DFT results

DD-RSH-CAM run on o-HfO2 [No. 29], Si_{i} (remark: a lower state may be missing; the guest may have taken a host atom's site; this method missed its lab check) finished: (2-/4-) transition level above the valence band = 5.86 eV, (2-/4-) transition level below the conduction band = 1.24 eV
DFT-r2SCAN run on β-Si3N4, Re_{Si}, net spin 2 μB at charge +1 and 1 μB at charge 0 (remark: this method missed its lab check) finished: (1+/0) donor level above the valence band = 1.71 eV, (1+/0) donor level below the conduction band = 3.28 eV
r2SCAN+rVV10 + spin-orbit coupling run on a vacancy of W in free-standing monolayer 2H-WSe2 (remark: such values missed their lab check) finished: (1+/0) donor level above the valence band = -0.26 eV, (1+/0) donor level below the conduction band = 1.67 eV, (+1/0) transition level referenced to vacuum = -5.34 eV, (0/1-) acceptor level above the valence band = 0.70 eV, (0/1-) acceptor level below the conduction band = 0.71 eV, (0/-1) transition level referenced to vacuum = -4.38 eV
DD-RSH-CAM run on monoclinic Ga2O3, Mn_{i} (remark: a lower state may be missing; less sure for a partly filled d or f shell; the host's gap may be too wide; this method missed its lab check) finished: (2+/1+) double donor level above the valence band = 5.64 eV, (2+/1+) double donor level below the conduction band = 0.11 eV
G0W0@r2SCAN + r2SCAN relaxation energies run on monoclinic ZrO2 [P21/c], interstitial Pd (remark: a lower state may be missing; less sure for a partly filled d or f shell; an unsure finite-size correction; a charge may not be stable; the host's gap may be too narrow; not converged with the cell's size; not checked against measurements) finished: (3+/2+) triple donor level above the valence band = 0.06 eV
DFT-r2SCAN run on 4H-SiC [No. 186], O_{C}–O_{C} center, in its lowest form at each charge (remark: not checked against measurements) finished: (2+/0) transition level above the valence band = 1.93 eV, shift per unit pressure of the (+2/0) defect level measured from the valence band edge, ET − EV = 6 meV/GPa, pressure coefficient of EC − ε(+2/0) = -3 meV/GPa
G0W0@r2SCAN + r2SCAN+rVV10 relaxation energies run on 2H-MoSe2, Ti_{Mo} (remark: less sure for a partly filled d or f shell; a lower state may be missing; not converged with the cell's size; not checked against measurements) finished: (0/1-) acceptor level above the valence band = 0.29 eV
DFT-HSE06 run on GaAs (gallium arsenide), P_{Ga} (remark: spin-orbit coupling matters here, and is left out) finished: (2+/1+) double donor level above the valence band = 0.66 eV, (2+/1+) double donor level below the conduction band = 0.69 eV, (1+/0) donor level above the valence band = 0.97 eV, (1+/0) donor level below the conduction band = 0.39 eV